Calculated properties

We ran HSE on trigonal sodium ruthenium fluoride (NaRuF6) in P312 and found that its formation energy is -2.22 eV/atom.
We ran BEEF-vdW on Mg3In2O6 in R3m and found that its formation energy is -2.18 eV/atom.
When hexagonal gallium oxide (Ga2O) in P63mc is calculated with GGA-PBEsol, the formation energy is -0.79 eV/atom. As measured, Ga2O (phase not stated) has a formation enthalpy of -85 kcal/mol (298 K).
We ran r²SCAN+SOC on monoclinic Ga2 In2 S1 Se3 in Pm and found that its formation energy is -0.56 eV/atom.
When tetragonal CaLuZn intermetallic in I4mm is calculated with SevenNet-l3i5 (machine-learned potential), the formation energy is -0.15 eV/atom.
When monoclinic Mg2 O1 S1 in Cm is calculated with SevenNet-l3i5 (machine-learned potential), the formation energy is -1.90 eV/atom.
We ran GGA-PBEsol on trigonal lanthanum platinum zinc silicide (LaPt2ZnSi2) in P-3m1 and found that its formation energy is -0.86 eV/atom.
We ran BEEF-vdW on cubic RuSn intermetallic in P213 and found that its formation energy is -0.03 eV/atom.
When cubic Na3 P1 Te4 in I-43m is calculated with HSE (remark: doubtful: it includes the strain energy of another functional's geometry), the formation energy is -0.59 eV/atom.
When cubic WIrTiAl intermetallic in F-43m is calculated with optB88-vdW, the formation energy is -0.26 eV/atom.
We ran GGA-PBEsol on cubic Se3 Te1 Zn4 in Pm-3m and found that its formation energy is -0.31 eV/atom.
When IrAgCu2Al4 in Cmm2 is calculated with HSE (remark: doubtful: it includes the strain energy of another functional's geometry), the formation energy is -0.35 eV/atom.